Calculated properties

KHC₃O₂ [P2₁/c], free holes by HSE06+SOC (remark: The holes are so heavy that they may hop rather than move in bands, which the calculation assumes) -> peak relaxation-time-normalized power factor at 300 K 4.5 ×10¹⁰ W/(m K² s), peak relaxation-time-normalized power factor at 600 K 3.5 ×10¹⁰ W/(m K² s), peak relaxation-time-normalized power factor at 900 K 2.6 ×10¹⁰ W/(m K² s)
AgHg₂InTe₄ (silver mercury indium telluride) [I4̄2m] by r2SCAN+SOC (remark: The undoped crystal's own electrons and holes change the coefficient by 10 μV/K or more up to 10¹⁹ per cm³ at 300 K, up to 10¹⁹ at 600 K and up to 10²⁰ at 900 K, and the second set's often at heavier doping and lower temperature too. Those values, of which some even have their sign reversed, hang on the gap, and on giving electrons and holes the same relaxation time. r2SCAN usually makes a gap too narrow. HSE06 gives these bands a gap of 0.25 eV) -> intrinsic thermopower at 300 K with a scattering rate proportional to the density of states -55 uV/K, intrinsic thermopower at 600 K with a scattering rate proportional to the density of states -43 uV/K, intrinsic thermopower at 900 K with a scattering rate proportional to the density of states -38 uV/K